DFT results

We ran HSE06 ΔSCF on r²SCAN+rVV10 geometries on a C atom (in C4H10AlO4; bonded to 3 H and C; one of 2 alike) of the adsorbed product of the step O-AlMe(OiPr)* + O3 → O-Al(OiPr)(OOOMe)* (earlier: AlMe2(OiPr) monomer binds at O-H and loses Me as CH4) on silanol-terminated SiO$_2$ (α-cristobalite, (101) face) with 4.9 single ≡Si–OH sites per nm² (surface concentration Γ = 0.61 nm⁻²) (remark: its lab check passed, but had no case like this; the product may have lower forms) and found that its E$_B$(C 1s) (adsorbate-free surface E$_{vac}$ = 0, calibrated to one experimental line) is 290.06 eV.
We ran r²SCAN-D4//ωB97X-D3(BJ) on the gas-phase dissociation In(MeCp)Me → InMe + MeCp (remark: not checked against measurements) and found that its energy required to break the bond at T = 0 K is 1.18 eV.
We ran r²SCAN with a full core hole on an O atom (neighbours Ga at 1.88 Å (which has 3 O), In at 2.12 Å (6 O), In at 2.17 Å (6 O); 3.1 Å from the defect) at an O vacancy (charge 0; the missing O was bonded to 1 In and 2 Ga; nearest metals Ga at 1.5 Å, Ga at 1.6 Å, In at 2.3 Å, In at 3.5 Å and Ga at 3.6 Å) in a-In-Ga-O (cation ratio In:Ga = 1:1) (spectral broadening 1 eV, measured ZnO peak used as the energy calibration standard) (remark: not checked against measurements; a learned potential made the glass; includes a lasting rearrangement of the glass) and found that its X-ray absorption cross-section σ at O K-edge peak 1 of 3 is 1.00 Mb, its cross section at the 2nd of 3 maxima in the O K-edge NEXAFS is 0.77 Mb and its O K-edge absorption cross section at the 3rd of 3 peaks is 0.65 Mb.
When B substituting for Si at the (101) twin boundary in MnP-type NiSi (most stable site, one solute atom per 1.01 nm²) is calculated with r²SCAN, the minimum B-Ni distance from the solute is 2.07 Å, the minimum B-Si distance from the solute is 2.54 Å, the net Bader charge of the B solute is -0.19 e and the Voronoi volume V$_V$ of solute B is 10.5 Å^3.
We ran r²SCAN+rVV10 on a Si dangling bond (backed by three O) near the interface of SiO2 on Si(001) (model 3) (3.6 Å into the amorphous SiO2 from interface 2, total charge 0, reaction: Si• + NH3 → Si-NH2 + H) (remark: one path at one site in one model; the bonds that change differ from those named; not checked against measurements) and found that its energy at the top of the minimum-energy path relative to the unreacted neutral dangling bond and isolated NH$_3$ is -0.17 eV.
We ran LAK on r²SCAN geometries on an O atom (bonded to 3 In; 3.35 Å from the defect) at an O vacancy (charge 0; the missing O was bonded to 3 In and 1 Zn; nearest metals In at 1.7 Å, In at 2.1 Å, Zn at 2.3 Å, In at 2.4 Å and Zn at 3.3 Å) in amorphous In-Ga-Zn-O (In:Ga:Zn = 4:1:1) (remark: such values missed their lab check; a learned potential made the glass; it may ionize in a larger cell) and found that its ¹⁷O NMR quadrupolar coupling parameter C_Q is 5.47 MHz.
We ran B3LYP-D4/C-PCM on B(NH$_2$)(OH)-NHB(NH$_2$)$_2$(aq) (initial state, bond at the dash not yet attacked) and found that its internuclear distance of the scissile B–N bond to the leaving group is 1.435 Å.
When TaF$_5$ + Si$_2$H$_6$ → Ta(SiH$_3$)F$_4$ + SiH$_3$F (silylation, gas phase) is calculated with transition-state theory with Eckart tunneling on r²SCAN-D4//ωB97X-D3(BJ) (remark: not checked against measurements), the log10 k at 100 °C (high-pressure limit, k in cm³ molecule⁻¹ s⁻¹) is -28.8, the log10 k at 200 °C (high-pressure limit, k in cm³ molecule⁻¹ s⁻¹) is -25.8, the log10 k at 300 °C (high-pressure limit, k in cm³ molecule⁻¹ s⁻¹) is -23.8 and the log10 k at 400 °C (high-pressure limit, k in cm³ molecule⁻¹ s⁻¹) is -22.3.
We ran DD-r²SCAN on the Sb–Cl complex ($\mathrm{Sb_{Si}}$–$\mathrm{Cl_{i}}$) in c-Si (M$_{tot}$ = 0 μ_B at q = +2, M$_{tot}$ = 1 μ_B at q = +1) (remark: one charge is never the lowest (negative U); the pair isn't bound at some charges) and found that its (+2/+1) level relative to the valence band maximum is 0.64 eV and its (+2/+1) level's depth below the conduction band minimum is 0.51 eV.
When HfSi$_2$ (Cmcm, #63) (0.2 at% Si above stoichiometry) is calculated with PBEsol + dilute-defect thermodynamics (remark: the same calculation in r2SCAN missed its lab check on diffusion in compounds), the effective Arrhenius activation energy at 300 °C for vacancy-mechanism diffusion along [010] via V_Si, vacancy formation included is 2.99 eV, the total effective activation energy Q$_b$ for diffusion parallel to the b axis by the Hf antisite/vacancy defect pair at 300 °C, sum of formation and migration terms is 7.65 eV and the effective activation energy for diffusion via Si interstitials along the b axis at 300 °C (formation + migration) is 4.42 eV.
When gaseous Re(O)H⁻ (quartet, anion of: hydridooxorhenium) is calculated with ωB97X-D3(BJ), the energy of zero-point vibrations is 0.205 eV.
When a vacuum-separated HfO$_2$ (101) slab containing 6 cation planes and constructed from the tetragonal structure (space group P42/nmc) (indexed on a 3.6 × 3.6 × 5.2 Å cell, bare, doped with 1 Al for Hf and 1 F for O per 45 Å² cell, dopants in the outermost cation layer) is calculated with r²SCAN+rVV10 (remark: not checked against measurements; the doped film is only metastable; the k-mesh can miss a band edge), the ionisation energy at the face closer to the dopants is 7.27 eV, the ionization energy I of the face farther from the dopants is 7.16 eV, the E$_{EA}$ at the dopant-side face is 2.48 eV, the E$_{EA}$ at the face opposite the dopant side is 2.37 eV and the computed bandgap energy (counting any surface states) is 4.79 eV.